Simulation summary

With transition-state theory on r2SCAN+rVV10, we obtain for the reaction Hf(NMe2)4 → C8H23HfN4* + H* (by C-H scission; Hf(NMe2)4 = tetrakis(dimethylamido)hafnium) at a full inhibitor layer of bis(dimethylamino)dimethylsilane (bound by SiMe2(NMe2)2 → SiC4H12N* + C2H6N*; 1.3 per nm²) on pristine W(110) (1.48 nm² periodic slab, gas held at 10 Pa) (remark: not checked against measurements; an unconfirmed saddle; the inhibitors move aside, over an unknown barrier; with estimated vibrations) an Arrhenius activation energy of the reaction from the adsorbed state at 250 °C of 1.36 eV, a log10 of the forward prefactor in s⁻¹ at 250 °C, with the adsorbed state as the initial state of 8.5, a base-10 logarithm of the unimolecular rate constant from the adsorbed state in s⁻¹ at 250 °C of -4.6, a log10 k_r (reverse reaction, k_r in s⁻¹) at 250 °C of 7.2 and a decadic logarithm of the reaction probability per incident molecule at 250 °C of -17.3. With r²SCAN, we obtain for an O atom (bonded to 3 Ga; 3.56 Å from the defect) at an O vacancy holding two H (charge +2; as one H on metal and a hydroxyl; the missing O was bonded to 3 Ga; nearest metals Ga at 1.8 Å, Ga at 1.9 Å, Ga at 2.2 Å, Ga at 2.8 Å and Ga at 2.9 Å) in glassy Ga2O3 (remark: such values missed their lab check; a learned potential made the glass) a ¹⁷O quadrupole coupling C_Q (eQV_zz/h) of 6.01 MHz and an EFG asymmetry parameter η of 0.08. With harmonic transition-state theory on optB88-vdW//rev-vdW-DF2, we obtain for the reaction cyclo[C(CH2CH2)CHCHCHCH]* → cyclo[C(CHCH2)CHCHCHCH]* + H* on Mo(110) (remark: the same calculation in rev-vdW-DF2 missed its lab check on barriers) a log10 of the forward rate constant in s⁻¹ at 200 °C of 11.7, a log10 of the forward rate constant in s⁻¹ at 300 °C of 11.9, a log10 of the forward rate constant in s⁻¹ at 400 °C of 12.1 and a lg(k_rev/s⁻¹) at 300 °C, site-normalised, unit coverages of 3.5. Calculations on bis(cyclopentadienyl)dimethylhafnium adsorbed on a full inhibitor layer of acetylacetone (enol) (bound by Hacac + NH2* → C5H7O2* + NH3; 3.4 per nm²), less one molecule per cell, on amorphous Si3N4 with 4.3 NH2 and 4.3 NH per 100 Å² of surface (1.16 nm² periodic slab, gas held at 10 Pa) with transition-state theory on r2SCAN+rVV10 (remark: not checked against measurements; one patch of a glass that a learned potential made; the slab has a lower form; with estimated vibrations) yield a log₁₀ of the equilibrium fractional surface coverage of the undissociated molecule at 250 °C, reactions excluded of -6.9. With scalar-relativistic r2SCAN, we obtain for the isolated neutral Ag–La diatomic system (most stable electronic state found) an E_HOMO at R = 0.8 Å of -3.28 eV, an E_HOMO at R = 0.9 Å of -2.50 eV, an E_HOMO at R = 1 Å of -2.56 eV, an E_HOMO at R = 1.1 Å of -2.95 eV, an E_HOMO at R = 1.2 Å of -3.16 eV and an E_HOMO at R = 1.3 Å of -3.25 eV. Calculations on gaseous Ir(MeCp)(CO) (name: carbonyl(methylcyclopentadienyl)iridium) with r2SCAN-D4//ωB97X-D3(BJ) (remark: not checked against measurements) yield a vertical detachment energy (VDE) of the anion of 1.68 eV. Calculations on orthorhombic SrAuIn in Pnma, No. 62 (lattice constants ordered as b < a < c) with r²SCAN yield a unit-cell parameter a of 7.727 Å, a cell length b of 4.806 Å and a c of 8.493 Å. With PBEsol ΔSCF on r2SCAN+rVV10 geometries, we obtain for an F atom (bonded to 3 Rh of the surface) of reacted SF6 (split into F3S (on Rh) and 3 × F (on Rh)) on bare Rh(111) (coverage 1.01 per nm²) (remark: not checked against measurements; other products may be lower) a chemical shift of the fluorine 1s binding energy relative to fluorine bonded to sulfur in SF6 vapour, corrected by adding the work function of the adsorbate-free surface of -6.67 eV. With r2SCAN+rVV10//rev-vdW-DF2, we obtain for the reaction Ta(HI)N* → TaN* + HI* on N-terminated ε-TaN(10-11) (remark: this method puts whole depositions too far uphill) a ΔE_rxn (species adsorbed separately) of -0.32 eV. With RPBE on rescaled r2SCAN geometries, we obtain for B_i in cubic aluminium (Al) in Fm-3m, No. 225 (in 1 bar B2H6 + 1 bar H2, provided no compound precipitates) (remark: the same calculation in r2SCAN missed its lab check on heats of solution) a base-10 logarithm of the solid solubility of boron at 100 °C in atoms per matrix atom of -14.0 and a base-10 logarithm of the solid solubility of boron at 400 °C in atoms per matrix atom of -5.5. Calculations on the reaction SiCl2CH3* → SiClCH3* + Cl* on Si-terminated CoSi2(111) with harmonic transition-state theory on rev-vdW-DF2 (remark: this method missed its lab check on barriers) yield a log10 of the forward rate constant in s⁻¹ at 200 °C of 10.1, a log10 of the forward rate constant in s⁻¹ at 300 °C of 10.5, a log10 of the forward rate constant in s⁻¹ at 400 °C of 10.8 and a lg(k_rev/s⁻¹) at 300 °C, site-normalised, unit coverages of 10.7. Calculations on the gas-phase electron–SeOCl2 collision process yielding the SeOCl⁺ fragment ion, a neutral Cl atom and 2 free electrons with B2GP-PLYP-D3(BJ)//ωB97X-D3(BJ) (remark: not checked against measurements) yield a reaction threshold energy from thermochemistry at 0 K of 11.59 eV. Calculations on N_O in bixbyite diindium trioxide (charge -1, C1 symmetry, atom: the defect's N, with 4 In as neighbours) with r²SCAN yield a largest principal self-force constant with all other atoms frozen of 23.0 eV/Å², a middle eigenvalue of the on-site force-constant matrix with all other atoms held fixed of 14.3 eV/Å² and a minimum principal value of the onsite force-constant tensor Φ_ii (all other atoms clamped) of 13.3 eV/Å². With transition-state theory on rev-vdW-DF2//r2SCAN+rVV10, we obtain for tetrakis(dimethylamido)hafnium adsorbed on a full inhibitor layer of butylphosphonic acid (bound by BuPO3H2 → PC4H10O3* + ½ H2; 5.7 per nm²) on bare Ru(0001) (1.57 nm² cell, gas at 10 Pa) (remark: not checked against measurements; the reference layer relaxed to a lower form; with estimated vibrations) a log₁₀ of the equilibrium fractional surface coverage of the undissociated molecule at 250 °C, reactions excluded of -9.7. Calculations on the dissociation of adsorbed Ti(CH3)Cl2 into adsorbed TiCl2 and CH3 on Si-terminated C49 TiSi2(021) (lattice parameters a < c < b) with RPBE//rev-vdW-DF2 (remark: the surface itself rearranges; the top lies below the separated reactants or products) yield an E_a from the adsorbed reactant of -0.09 eV. With rev-vdW-DF2, we obtain for CH3C(CH3)N* → CH3CN* + CH3* on N/Ti-terminated TiN(100) (remark: this method missed its lab check) an E_a from the adsorbed reactant of 1.43 eV. Calculations on the Ir(111)/Si-terminated 3C-SiC(111) coincidence interface containing N (areal solute density 1/0.77 nm⁻², commensurate 4:3 surface cells, θ = 30°, ε(SiC) = 1.9%, 1.9%) with RPBE (remark: the same calculation in r2SCAN missed its lab check; an idealized interface, with no sites tried inside the SiC; the conductor would break within itself first; includes a transfer of charge that parted faces wouldn't have) yield an effect of solute on work of separation, per solute atom, Rice-Wang (positive = cohesion-enhancing, negative = embrittling), SiC-side fracture surface carrying the solute of -2.29 eV. With optB88-vdW//rev-vdW-DF2, we obtain for NiO(EtCp) adsorbed on Ni(111) (remark: the same calculation in rev-vdW-DF2 missed its lab check) a formation energy referenced to solid Ni and gas-phase CH4, H2O and H2 of 6.07 eV. Calculations on P21/c-phase HfO2 doped with scandium (6.25% of cations), with oxygen vacancies on 1.56% of oxygen sites for charge compensation and on another 1.56% without compensation (0 GPa, Hf30Sc2O62 quasirandom supercell, single configuration) with r²SCAN (remark: not checked against measurements) yield a shortest cell edge in the pseudocubic setting of 5.117 Å, a pseudocubic lattice parameter b_pc, with a_pc ≤ b_pc ≤ c_pc of 5.171 Å and a pseudocubic long-axis length of 5.289 Å. Calculations on Ca on free-standing graphene with a quadruple vacancy formed by removing one C and its three nearest neighbours with RPBE on r2SCAN+rVV10 geometries (remark: not checked against measurements; leaving the opening costs more) yield a barrier to cross the sheet from its landing position of 1.06 eV. Calculations on orthorhombic LaAl in Cmcm, No. 63 (crystal structure from r²SCAN, lattice constants ordered c < b < a) with PBEsol + Boltzmann transport with a constant mean free path (remark: not checked against measurements) yield a [ρ(B) − ρ(0)]/ρ(0) (orbital, B ⊥ J, mean of three axes, Bλ = 100 T nm) of 5.9 %, a [ρ(B) − ρ(0)]/ρ(0) (orbital, B ⊥ J, mean of three axes, Bλ = 1000 T nm) of 130 %, an orbital Δρ/ρ (B ∥ I, three-axis average, Bℓ = 100 T nm) of 2.1 % and an orbital Δρ/ρ (B ∥ I, three-axis average, Bℓ = 1000 T nm) of 25 %. Calculations on an isolated pair of neutral V and Cu atoms (lowest electronic state found, relative to the separate atoms) with scalar-relativistic Hartree-Fock (remark: not checked against measurements) yield a V(r = 0.5 Å) of 1131.7 eV, a V(r = 0.6 Å) of 584.7 eV, a V(r = 0.7 Å) of 326.5 eV, a V(r = 0.8 Å) of 194.9 eV, a V(r = 0.9 Å) of 121.2 eV and a V(r = 1 Å) of 76.80 eV. With HSE06, we obtain for Ti_i in B-ditantalum pentoxide (remark: a lower state may be missing; less sure for a partly filled d or f shell; a charge may not be stable; the host's gap is unsure; this method missed its lab check) a transition level ε(+3/+2) measured from the VBM of 3.98 eV, a transition level ε(+3/+2) measured down from the CBM of 0.78 eV, a transition level ε(+2/+1) measured from the VBM of 4.22 eV, a transition level ε(+2/+1) measured down from the CBM of 0.54 eV, a transition level ε(+1/0) measured from the VBM of 4.41 eV and a transition level ε(+1/0) measured down from the CBM of 0.35 eV. With rev-vdW-DF2, we obtain for the surface reaction SiCl3OH_ads → SiCl3_ads + OH_ads on Mo3Si(110), Si termination (remark: the barrier may be too low, as DFT didn't follow the whole path; DFT didn't follow the whole path) an O–Si distance in the transition state, breaking bond of 2.38 Å, a rigid-slab imaginary frequency at the first-order saddle point, given as a positive number of 95 cm^-1, a net atomic Bader charges summed over the adsorbate in the transition state of -0.89 e and a ZPE correction to the forward barrier of -0.02 eV.